Computed values

formula, symmetry, case, functional, remark, result, observed
MnPd2 intermetallic, "Pnma, No. 62", -1% (001) biaxial strain, PBEsol, -, electronic density of states near the Fermi level (within about 0.4 eV) 0.574 states/eV per atom; maximum site-projected spin moment 3.705 μB; total energy per atom referenced to zero strain 2.812 meV/atom; half-trace of the in-plane stress tensor (compression negative) -3.138 GPa, "unstrained MnPd2 (orthorhombic, Pnma): ordered moment 4 μB (powder, for Mn, sample with 32 at% Mn, neutron diffraction)"
L12 NiPt3, Pm-3m, -, PBE, -, electronic density of states near the Fermi level (within about 0.4 eV) 1.471 states/eV per atom; maximum site-projected spin moment 0.837 μB, -
Zr3CN2, C2/m, C2/m order with 50% unlike pairs, rSCAN, -, electronic density of states near the Fermi level (within about 0.4 eV) 0.266 states/eV per atom, -
InAgO, P-42m, -, LDA, -, electronic density of states near the Fermi level (within about 0.4 eV) 0.214 states/eV per atom, -
FePt2Ni9 intermetallic, "P4/mmm, No. 123", +3% (110) biaxial strain, LDA, -, electronic density of states near the Fermi level (within about 0.4 eV) 1.360 states/eV per atom; spin polarisation in the vicinity of the Fermi level -48.57 %; maximum site-projected spin moment 2.775 μB, -
VReS2Te2, Pm, on the lattice of MoReS2Te2, PBE+D3(BJ), -, electronic density of states near the Fermi level (within about 0.4 eV) 0.551 states/eV per atom, -
ruthenium cobalt nickel germanide (RuCoNiGe6), "C2, No. 5", -, LAK, -, electronic density of states near the Fermi level (within about 0.4 eV) 0.405 states/eV per atom, -
ordered Sn0.5Si0.25Ge0.25Te2, "Pmmm, No. 47", -, PBEsol, -, electronic density of states near the Fermi level (within about 0.4 eV) 0.755 states/eV per atom, -
ordered In0.5Ga0.5S, "I4/mcm, No. 140", initial symmetry P4/ncc, rev-vdW-DF2, doubtful, electronic density of states near the Fermi level (within about 0.4 eV) 0.089 states/eV per atom, -
Ti3MoAl8 intermetallic, "Amm2, No. 38", -, r2SCAN, -, electronic density of states near the Fermi level (within about 0.4 eV) 0.494 states/eV per atom, -
tungsten tantalum oxide (WTa3O8), "Pmmm, No. 47", under uniaxial strain of -1.6% in the [100] direction, PBE, -, electronic density of states near the Fermi level (within about 0.4 eV) 0.413 states/eV per atom; total energy per atom referenced to zero strain 3.106 meV/atom; axial stress under uniaxial loading (tensile positive) -5.232 GPa, -
Ti6Co3Al7 intermetallic, "Pmm2, No. 25", under 10 GPa, r2SCAN, -, electronic density of states near the Fermi level (within about 0.4 eV) 0.725 states/eV per atom; spin polarisation in the vicinity of the Fermi level -1.94 %; maximum site-projected spin moment 1.119 μB, -